Computed values

Within HSEsol+SOC, PdSi [P4/nmm] is found to have a density of states N(E) averaged over approximately E_F ± 0.2 eV of 0.185 states/eV per atom and a mean carrier speed at the Fermi energy of 8.799 10⁵ m/s.